Computed values

Cl-Si(100)(2×1) with one Si-Cl bond on each dimer atom, one impact of a neutral 50 eV Ar atom, incident at 55° from the normal, on a line that passes 1.76 Å from Cl 1.9 Å above the top and 0.50 Å from Cl 1.9 Å above the top, slab at 0 K, depths below the host's highest atom, negative above it | r2SCAN molecular dynamics (remark: one trajectory, not a mean) | distance from the projectile to its nearest atom (at 0.8 fs) 3.67 Å | distance from the projectile to its nearest atom (at 5 fs) 3.12 Å | distance from the projectile to its nearest atom (at 9.2 fs) 2.61 Å | distance from the projectile to its nearest atom (at 13.4 fs) 2.19 Å | distance from the projectile to its nearest atom (at 17.8 fs) 1.97 Å | distance from the projectile to its nearest atom (at 22.2 fs) 2.04 Å